{"formula": "monoclinic ZnSe2O5", "sg": "C2/c", "case": "(010)-oriented surface, 2 O termination above ZnO, from the bulk band edges", "xc": "r2SCAN meta-GGA", "ionization potential [eV]": 7.31}
{"formula": "monoclinic ordered MgSiAs0.5P1.5", "sg": "C2", "case": "(30-1)-oriented surface, P termination above Mg2Si2AsP, from the bulk band edges", "xc": "r2SCAN meta-GGA", "ionization potential [eV]": 5.68}